Calculated properties

With GGA-PBEsol, we obtain for orthorhombic VCo5Ga6 (Immm) ((010)-plane biaxial strain: +2%) an a of 4.115 Å, a lattice constant b of 5.698 Å, a lattice parameter c of 12.35 Å, a volumetric mass density of 8.762 g cm⁻³, an average nearest-neighbour interatomic distance of 2.470 Å and a shortest V–neighbor distance in the first coordination shell of 2.546 Å.